First-principles data

At the ωB97M-V/SMD//B3LYP-D4 level, the second transition state in the aqueous cleavage of the Y-O bond of Y(OH)2(H2O)-OSi(OH)3 (a cluster model of a silicate of Y) by HF2⁻ (3 further explicit waters, etchant at 1 mol/L, a path on which the metal first binds the new group; at this point: Y-F forms) shows an Y-F WBO (bond being formed) of 0.13.